Computed values

| Formula | System | Functional | Remark | Result |
|---|---|---|---|---|
| reaction Co(acac)2(g) + 6 HCOOH(g) → Co(s) + 16 CO(g) + 13 H2(g) | acac: acetylacetonate | r2SCAN+rVV10//rev-vdW-DF2 | this method missed its lab check, putting depositions too far uphill | ΔE_elec of reaction 23.24 eV; free energy of reaction, ΔG_r, at 200 °C and a partial pressure of 1 bar for each gas 5.04 eV; free energy of reaction, ΔG_r, at 300 °C and a partial pressure of 1 bar for each gas 1.98 eV; free energy of reaction, ΔG_r, at 400 °C and a partial pressure of 1 bar for each gas -1.09 eV |
| (112)[1-10] symmetric tilt grain boundary in C11b MoSi2 | 0 K tensile test normal to the GB at fixed cross section, bicrystal model with 42 sites, 4.5 Å smallest width and 14 Å GB spacing, plane waves up to 450 eV, elongation relative to the clean bicrystal, tension positive | r2SCAN | - | stress along the loading direction at 0% strain 0.0 GPa; stress along the loading direction at 3% strain 11.0 GPa; stress along the loading direction at 6% strain 19.0 GPa; stress along the loading direction at 9% strain 23.5 GPa; stress along the loading direction at 9.75% strain 23.2 GPa |
| the aqueous conversion of [Mn(C2H4NO2)(OH)(H2O)3] (distorted octahedral, sextet, ligand bound by 1 amine N and 1 carboxyl O) to [Mn(C2H4NO2)(OH)(H2O)2] (trigonal bipyramidal, sextet, ligand bound by 1 amine N and 1 carboxyl O) | balanced by liquid water; ligand, in any protonation state: glycinate | r2SCAN-D4/SMD//B3LYP-D4 with no outer waters | not checked against measurements | change in standard Gibbs free energy at 25 °C -2.9 kJ/mol |
| reactant complex of the gas-phase oxidative addition RhCp + H2S → RhHCp(SH) | total spin 1 | ωB97X-D3(BJ) | - | entropy with respect to the infinitely separated reactants (298 K, 1 bar) -118.8 J/(mol K); overall charge on the first reactant's atoms by Hirshfeld (stockholder) partitioning -0.13 e; net spin population on the first reactant fragment 1.92 |